SrYLuF8 [#12] by PET-MAD-S 1.6 (machine-learned potential) (remark: doubtful: the cells may differ in a second way, such as a distortion that only some of them made, so their differences needn't come from the stated change) => energy relative to the ordered C2 structure -2.358 meV/atom
Cu2Ga2SeTe3 [#42] by DFT-PBEsol (remark: doubtful: it relaxed to a cell whose proportions differ from the given one's by over 8%) => energy relative to the ordered C2 structure 7.169 meV/atom
Ag2HgSnS2Se2 [#1], P1 order with 67% unlike pairs by DFT-PBEsol => energy relative to the ordered C2 structure 22.33 meV/atom
As2SO2 [#1], P1 order with 44% unlike pairs by rev-vdW-DF2 => energy relative to the ordered C2 structure -20.05 meV/atom
Cu2CdGeSe2Te2 [P1], P1 order with 67% unlike pairs by DFT-PBEsol => energy relative to the ordered C2 structure 12.98 meV/atom
B5P2AsSb2 [#1], P1 order with 67% unlike pairs by DFT (LDA) (remark: doubtful: it includes the strain energy of another functional's geometry) => energy relative to the ordered C2 structure 0.972 meV/atom
Cu2ZnSnS2Se2 [P1], P1 order with 50% unlike pairs by DFT-HSE06 (remark: doubtful: it includes the strain energy of another functional's geometry) => energy relative to the ordered C2 structure 7.978 meV/atom
HfZrTaNbSn2 [#39] by mBEEF (remark: doubtful: it includes the strain energy of another functional's geometry) => energy relative to the ordered C2 structure 0.877 meV/atom
Hg2Sn2AsSb3 [#42] by SevenNet-l3i5 (machine-learned potential) => energy relative to the ordered C2 structure 0.042 meV/atom
SrAg2GeS2Se2 [#1], P1 order with 50% unlike pairs by PET-OMAD-S (machine-learned potential) => energy relative to the ordered C2 structure 2.401 meV/atom
CuAgCdSiSe2Te2 [#40] by DFT-HSE06 => energy relative to the ordered C2 structure 7.052 meV/atom
Cd3ZnTe2Se2 [#42], P1 order with 67% unlike pairs by Stillinger-Weber (force field) => energy relative to the ordered C2 structure 5.445 meV/atom
Cu2Ga2STe3 [#1], P1 order with 50% unlike pairs by MACE-MPA-0 (machine-learned potential) => energy relative to the ordered C2 structure 0.000 meV/atom
Mg2Sn2PAs3 [#9] by HSE12s (remark: doubtful: it includes the strain energy of another functional's geometry) => energy relative to the ordered C2 structure 42.25 meV/atom
Zn2Si2PSb2As [#1], P1 order with 50% unlike pairs by HSE12 (remark: doubtful: it includes the strain energy of another functional's geometry) => energy relative to the ordered C2 structure -2.486 meV/atom
La2PdAuAg4 [P1], P1 order with 67% unlike pairs by SOGGA (remark: doubtful: it includes the strain energy of another functional's geometry) => energy relative to the ordered C2 structure 1.895 meV/atom
Zn2Ge2PAs3 [#1], P1 order by DFT-HSE06 (remark: doubtful: it includes the strain energy of another functional's geometry) => energy relative to the ordered C2 structure 47.02 meV/atom
Zn2Cd2S2SeTe [Ama2] by LAK (remark: doubtful: it includes the strain energy of another functional's geometry) => energy relative to the ordered C2 structure 18.69 meV/atom
Ag2Ga2STe3 [#1], P1 order with 58% unlike pairs by PBE0 (remark: doubtful: it includes the strain energy of another functional's geometry) => energy relative to the ordered C2 structure 61.50 meV/atom
Y3Sc3C2 [#12], C2/m order with 61% unlike pairs by rev-vdW-DF2 (remark: doubtful: it includes the strain energy of another functional's geometry) => energy relative to the ordered C2 structure -7.034 meV/atom
Li2PbSnS2Se2 [#3], P2 order with 44% unlike pairs by AM05 (remark: doubtful: it includes the strain energy of another functional's geometry) => energy relative to the ordered C2 structure 4.851 meV/atom
SrAu2GeS2Se2 [#18], P21212 order with 46% unlike pairs by SevenNet-0 (machine-learned potential) (remark: doubtful: it relaxed to a cell whose proportions differ from the given one's by over 8%) => energy relative to the ordered C2 structure -23.02 meV/atom
Be2Ge2PSbAs2 [#1], P1 order with 58% unlike pairs by DFT-HSE06 (remark: doubtful: it includes the strain energy of another functional's geometry) => energy relative to the ordered C2 structure 29.19 meV/atom
YScN2 [R-3m] by DFT-HSE06 (remark: doubtful: it includes the strain energy of another functional's geometry) => energy relative to the ordered C2 structure -7.832 meV/atom